Computed values

Within PBEsol, a 3-atom Au cluster on bare TiN(111), ending in Ti (lowest heaped or upright form) (remark: the program warned about an electronic state; the slab's magnetism may be an artefact) is found to have a shortest intracluster Au–Au distance of 2.64 Å, a nearest-neighbour distance to surface Ti of 2.66 Å, an overall charge state of the cluster from Bader charge analysis of -1.83 e, a m_s of the cluster (Hirshfeld, net) of 0.2 μB and a cluster/support interaction energy with the isolated cluster kept at its adsorbed geometry (positive for attraction) of 7.84 eV.
Au3/Cu(100) (minimum-energy surface-parallel geometry) was studied in r²SCAN+rVV10, where its shortest intracluster Au–Au distance equals 2.69 Å, its nearest-neighbour distance to surface Cu equals 2.52 Å, its overall charge state of the cluster from Bader charge analysis equals -0.94 e, its m_s of the cluster (Hirshfeld, net) equals 0.0 μB and its cluster/support interaction energy with the isolated cluster kept at its adsorbed geometry (positive for attraction) equals 8.05 eV.